DFT results

HSE06 on r2SCAN geometries predicts that a Ga atom (bonded to 4 O; 2.82 Å from the defect) at an O vacancy holding two H (charge 0; as two H on metals; the missing O was bonded to 2 Ga and 1 Zn; nearest metals Ga at 1.8 Å, Ga at 2.4 Å, Zn at 2.6 Å, Ga at 3.0 Å and Ga at 3.6 Å) in amorphous In-Ga-Zn oxide (In:Ga:Zn = 1:4:1) (remark: such values missed their lab check; a learned potential made the glass; includes a lasting rearrangement of the glass) has a quadrupole coupling C_Q of ⁷¹Ga of -17.1 MHz.
HSE06 on r2SCAN geometries predicts that a Ga atom (bonded to 5 O; 2.88 Å from the defect) at interstitial H (charge -1; as a hydroxyl; nearest metals Ga at 2.5 Å, Ga at 2.5 Å, Ga at 2.7 Å, Ga at 2.9 Å and Ga at 3.1 Å) in amorphous Ga2O3 (remark: such values missed their lab check; a learned potential made the glass; metals trap two of the electrons) has a quadrupole coupling C_Q of ⁷¹Ga of -22.0 MHz.
LAK on r2SCAN geometries predicts that a Ga atom (bonded to 4 O; 3.50 Å from the defect) at an O vacancy holding one H (charge +1; as H on metal; the missing O was bonded to 2 Ga and 1 Zn; nearest metals Ga at 1.5 Å, Ga at 2.1 Å, Zn at 2.3 Å, Ga at 3.3 Å and Ga at 3.4 Å) in a-Ga-Zn-O (cation ratio Ga:Zn = 1:1) (remark: such values missed their lab check; a learned potential made the glass; the sign means little, as η is near 1) has a quadrupole coupling C_Q of ⁷¹Ga of 9.7 MHz.
LAK on r2SCAN geometries gives a Ga atom (bonded to 6 O; 3.73 Å from the defect) at an O vacancy holding one H (charge +1; as H on metal; the missing O was bonded to 2 In and 1 Ga; nearest metals Ga at 1.9 Å, In at 2.7 Å, Ga at 3.0 Å, Ga at 3.2 Å and In at 3.2 Å) in a-In-Ga-O (cation ratio In:Ga = 1:2) (remark: such values missed their lab check; a learned potential made the glass) a quadrupole coupling C_Q of ⁷¹Ga of 15.5 MHz.
LAK on r2SCAN geometries gives a Ga atom (bonded to 4 O; 3.38 Å from the defect) at an O vacancy holding one H (charge -1; as H on metal; the missing O was bonded to 1 In, 1 Ga and 1 Zn; nearest metals Zn at 1.7 Å, Ga at 1.9 Å, In at 2.6 Å, Ga at 3.0 Å and Ga at 3.4 Å) in amorphous InGaZnO_x (In/Ga/Zn molar ratio 1/2/1) (remark: such values missed their lab check; a learned potential made the glass; it may ionize in a larger cell; metals trap two of the electrons, and in HSE06 such forms are almost never as stable as charge +1) a quadrupole coupling C_Q of ⁷¹Ga of 11.6 MHz.
LAK on r2SCAN geometries gives a Ga atom (bonded to 5 O at 1.85 to 2.07 Å) in amorphous InGaZnO_x (In/Ga/Zn molar ratio 3/2/1) (defect-free, quenched sample 5) (remark: such values missed their lab check; a learned potential made the glass) a quadrupole coupling C_Q of ⁷¹Ga of 20.2 MHz.
r2SCAN with semicore states predicts that a Ga atom (bonded to 4 O at 1.81 to 1.92 Å) in amorphous In-Ga oxide (In:Ga = 2:1) (defect-free, quenched sample 3) (remark: such values missed their lab check; a learned potential made the glass) has a quadrupole coupling C_Q of ⁷¹Ga of 19.5 MHz.
LAK on r2SCAN geometries predicts that a Ga atom (bonded to 4 O at 1.84 to 1.89 Å) (the lower in coupling of 2 such) in a-Ga-Zn-O (cation ratio Ga:Zn = 2:1) (defect-free, quenched sample 5) (remark: such values missed their lab check; a learned potential made the glass) has a quadrupole coupling C_Q of ⁷¹Ga of -16.5 MHz.
LAK on r2SCAN geometries gives a Ga atom (bonded to 4 O at 1.81 to 1.95 Å) in amorphous In-Ga oxide (In:Ga = 1:5) (defect-free, quenched sample 8) (remark: such values missed their lab check; a learned potential made the glass) a quadrupole coupling C_Q of ⁷¹Ga of 19.4 MHz.
LAK on r2SCAN geometries gives a Ga atom (bonded to 5 O; 3.74 Å from the defect) at an O vacancy (charge +2; the missing O was bonded to 3 Ga; nearest metals Ga at 2.0 Å, Ga at 2.2 Å, Ga at 2.3 Å, Ga at 3.2 Å and In at 3.5 Å) in a-In-Ga-O (cation ratio In:Ga = 1:1) (remark: such values missed their lab check; a learned potential made the glass; the sign means little, as η is near 1) a quadrupole coupling C_Q of ⁷¹Ga of 21.0 MHz.
r2SCAN meta-GGA gives a Ga atom (bonded to 4 O; 3.80 Å from the defect) at an O vacancy holding one H (charge -1; as H on metal; the missing O was bonded to 1 In, 1 Ga and 2 Zn; nearest metals Ga at 1.7 Å, Zn at 1.9 Å, Zn at 1.9 Å, In at 2.6 Å and Ga at 3.2 Å) in amorphous InGaZnO_x (In/Ga/Zn molar ratio 4/2/3) (remark: such values missed their lab check; a learned potential made the glass; metals trap two of the electrons, and in HSE06 such forms are almost never as stable as charge +1) a quadrupole coupling C_Q of ⁷¹Ga of 17.6 MHz and a field-gradient asymmetry η of 0.54.
LAK on r2SCAN geometries predicts that a Ga atom (neighbours O at 1.84, 1.84 and 1.85 Å; H at 1.67 Å; nearest metal Zn at 3.04 Å; 1.67 Å from the defect) at an O vacancy holding one H (charge +1; as H on metal; the missing O was bonded to 1 Ga and 2 Zn; nearest metals Ga at 1.7 Å, Zn at 1.9 Å, Zn at 2.1 Å, Ga at 3.2 Å and Zn at 3.2 Å) in a-Ga-Zn-O (cation ratio Ga:Zn = 1:5) (remark: such values missed their lab check; a learned potential made the glass) has a quadrupole coupling C_Q of ⁷¹Ga of 7.1 MHz and a field-gradient asymmetry η of 0.46.